SG4 run on dibarium stannate (Ba2SnO4) in Fddd, orthorhombic finished: softest optical mode frequency at q = 0 (negative if unstable) = 45.56 cm-1, mean electronic dielectric constant ε∞ = 3.663, directionally averaged long-wavelength refractive index = 1.914
PBEsol+DMFT run on Ti3Ru in Fm-3m, at 5 GPa finished: highest long-lived on-site d-electron moment in the paramagnetic (PM) phase = 0.653 μ_B, largest instantaneous d-shell magnetic moment = 1.768 μ_B, mass enhancement m*/m = 1.374